First-principles data

## PtNiGeSi (space group Pmm2), at 5 GPa
HSEsol results
calculated band gap: 0.00 eV

## Sr3SSe2 (space group P-3m1)
HSE06 results
calculated band gap: 3.16 eV

## 211 MAX phase vanadium aluminum carbide, +4.5% [1-100] uniaxial strain, lateral dimensions fixed
HSE06 results
calculated band gap: 0.00 eV
measured: unstrained V2AlC (MAX phase, P63/mmc): band gap 0 eV (a metal, no gap)

## ZrGeO4 (zirconium germanate) (space group Cmmm), under biaxial strain of -3% in the (001) plane
HSE06 results
calculated band gap: 3.22 eV

## PdAuAgIn (space group Pmmm)
HSE06 results
calculated band gap: 0.00 eV

## NaLi3Te2 (space group P-4m2)
DD-r²SCANH results
calculated band gap: 4.04 eV

## Co2B (space group I4/mcm)
PBEsol+SOC results
calculated band gap: 0.00 eV
measured: band gap 0 eV (a metal, no gap)

## CaIrGaSi (space group R3m)
PBEsol results
calculated band gap: 0.00 eV

## BaSiSe3 (space group C2/m)
HSE06 results
calculated band gap: 3.15 eV

## Pb3SSe2 (space group P-3m1)
LDA results
calculated band gap: 0.15 eV

## LuCuO2 (space group P63/mmc)
r²SCAN+D3(BJ) results
calculated band gap: 2.79 eV

## TiGe (space group P213)
HSE06 results
calculated band gap: 0.00 eV